DFT results

At the DFT (r2SCAN) level, a (010) film of Mn2Ag2AlS6 (about 10 Å thick (on the ordered crystal's own axes)) shows an ionization potential (IP) of 5.49 eV.

According to DFT (r2SCAN), Li substituting for Mo in Mo [Im-3m] (1 in 32) (remark: doubtful) has a density of electronic states g(E) within roughly 0.4 eV on either side of the Fermi level of 0.554 states/eV per atom.

At the DFT-PBEsol level, a neutral W-on-Nb antisite (site 3 of 3) in TaNb3W2C3 [P3m1] (36-atom cell) shows a density of electronic states g(E) within roughly 0.4 eV on either side of the Fermi level of 0.381 states/eV per atom.

At the HSE06+D3(BJ) level, Mo2ReSe6 [Cm] shows a density of electronic states g(E) within roughly 0.2 eV on either side of the Fermi level of 0.297 states/eV per atom.